| Formula | Space group | System | Functional | Electronic density of states near the Fermi level (within about 0.4 eV) [states/eV per atom] | Spin polarisation of the electronic states near the Fermi level [%] | Total magnetic moment per cell [μ_B] | Maximum site-projected spin moment [μ_B] |
|---|---|---|---|---|---|---|---|
| NbNiB | No. 189 | Ni-site Fe, substitution level 1/9 | PBEsol | 0.601 | 1.88 | 0.757 | 0.619 |